Computed values

NaAuBr4 in P21/c | HSE06 | calculated band gap 2.02 eV